DFT results

compound & space group & theory & energy offset between the first and second valence bands [eV] \\
\hline
BrO$_{4}$PbTc & C2/m, #12 & r2SCAN+rVV10 & 0.26 \\